compound & symmetry & theory & incompressibility [GPa] \\
\hline
WMo & Cmmm, no. 65 & PET-MAD-S 1.6 (machine-learned potential) & 217 \\
ZnHgSeTe & R3m & GGA-PBEsol & 48 \\
CdB2ZrO6 & R-3, no. 148 & MACE-MPA-0 (machine-learned potential) & 125 \\
MgPbN2 & R-3m & PET-OMat-S+D3(BJ) (machine-learned potential) & 139 \\